ordered LiScS$_{0.5}$Te$_{1.5}$ (space group No. 5)
functional: DFT (PBEsol)
polycrystalline shear wave velocity: 1.295 km s⁻¹
Debye temperature from elastic wave velocities: 140.9 K

Gd$_2$In intermetallic (space group No. 194)
functional: PET-OMat-S (machine-learned potential)
heat of formation: -0.41 eV per atom

Li$_2$PbF$_6$ (lithium lead fluoride) (space group No. 162)
functional: DFT (PBEsol)
mean atomic volume: 11.4 A^3/atom

NbSi$_2$ (niobium silicide) (space group No. 63)
functional: DFT (r2SCAN)
crystal density: 5.495 g/cm^3
average nearest-neighbor distance: 2.516 Å
a-axis length: 3.540 Å
cell parameter along the b axis: 14.26 Å
unit-cell parameter c: 3.568 Å
mean Nb-site bond distance (CN = 10): 2.712 Å
measured: NbSi2 (hexagonal, P6222): density 5.69 g/cm³ (from X-rays)

ordered Ta$_4$Al$_{0.5}$Ga$_{0.5}$Ge (space group No. 89), +2.4% (001) biaxial strain
functional: r2SCAN+SOC
electronic density of states near the Fermi level (within about 0.4 eV): 0.544 states/eV per atom
total energy per atom referenced to zero strain: 23.17 meV per atom
⟨σ$_∥$⟩ (tension positive): 8.974 GPa

ZrHf$_2$Se$_4$Te$_2$ (space group No. 156), at the lattice parameters of ZrPt$_2$Se$_4$Te$_2$
functional: r2SCAN+D3(BJ)
average nearest-neighbor distance: 2.685 Å
mean Hf-site bond distance (CN = 6): 2.689 Å

GeZr$_3$C$_3$Sn (space group No. 38)
functional: hybrid DFT (HSE06)
calculated VBM–CBM gap: 0.00 eV

ordered ZnSe$_{0.5}$Te$_{0.5}$ (space group No. 160), +1% (0001) biaxial strain
functional: DFT (PBEsol)
remark: without LO-TO splitting
top zone-centre optical mode: 213 cm^-1

Ta$_2$WN$_3$ (tantalum tungsten nitride) (space group No. 190)
functional: DFT (LDA)
calculated VBM–CBM gap: 0.00 eV

Ba$_2$Nb$_2$O$_7$ (barium niobium oxide) (space group No. 12), uniaxial strain ε = -1.5% along [010]
functional: DFT (r2SCAN)
a-axis length: 8.032 Å
cell parameter along the b axis: 10.34 Å
unit-cell parameter c: 5.480 Å
crystal density: 4.252 g/cm^3
average nearest-neighbor distance: 1.991 Å
minimum first-shell coordination distance d$_{min}$ of O: 1.829 Å

FeB-type TiSi (space group Pnma), -0.5% biaxial strain in the (001) plane
functional: DFT (PBEsol)
mean atomic volume: 14.4 A^3/atom

HfSeTe (space group No. 156), +3% (0001) biaxial strain
functional: r2SCAN+D3(BJ)
frequency of the lowest Γ-point optical mode (negative values denote imaginary frequencies): 90.71 cm^-1